Simulation summary

La on Zr's site in monoclinic ZrO2 (space group P21/c) (charge 0, spin 1/2, about C1 symmetry, nucleus: Zr with 7 O at 2.04 to 2.26 Å, 3.18 Å from the atom with the most spin) was studied in r2SCAN on HSE06 geometries (remark: a lower, rearranged state exists; the isotropic part lacks core polarization; in a test radical the isotropic part was over 25% off the all-electron value), where its Zr-91 spin-dipolar hyperfine constant A_dip (A∥ = A_iso + 2A_dip) equals 0.18 MHz.